a single S adatom on Al(110) by r²SCAN+rVV10 -> distance to the nearest Al atom (at its lowest site) 2.23 Å, height above the clean surface's outermost atom (at its lowest site) 1.76 Å, Bader charge (at its lowest site) -1.52 e, magnitude of its Hirshfeld spin moment (at its lowest site) 0.00 μB